First-principles data

At the DFT-LDA level, TaFe₃ (P6₃/mmc) (compare: mixture) shows a DFT-LDA bandgap Eg of 0.00 eV. At the DFT-LDA level, AgVF₆ (C2/m) (compare: structure) shows a DFT-LDA bandgap Eg of 0.82 eV.